Calculations on TaTi₃P₂ (tantalum titanium phosphide) (I4mm) with hybrid DFT (HSE06) yield an elastic constant C44 of 99.98 GPa, a Poisson's ratio (Hill average) of 0.268, a longitudinal speed of sound in a polycrystal of 6.700 km/s, a transverse speed of sound in a polycrystal of 3.769 km/s and an elastic Debye temperature of 510.7 K.